Compound; Symmetry; System; Method; Result
Ta₂CrS₆; C2/m, monoclinic; -; PBEsol+SOC; "density of states within about 0.2 eV of the Fermi level 0.315 states/eV per atom; largest spin moment on one atom 2.441 μB; largest orbital moment on one atom, in size 0.017 μB"
PtAg₃(112̄0) surface; R3̄m, rhombohedral; 4.2-Å-thick slab; PBEsol; density of states within about 0.2 eV of the Fermi level 0.691 states/eV per atom
ThOsSi₃; I4mm, tetragonal; neutral missing Os atom (VOs), supercell size: 25 atoms; r2SCAN; "mean outward shift of the defect site's first shell of neighbours -0.127 Å; largest shift of a host atom 0.180 Å"
Ag₄Al₃; R3m, rhombohedral; -; LDA; calculated band gap 0.00 eV